1. Ca4Pd3Si (Pmm2): DFT-r2SCAN mean Bader charge (Ca) 1.36 e, mean Bader charge (Pd) -1.50 e, mean Bader charge (Si) -0.93 e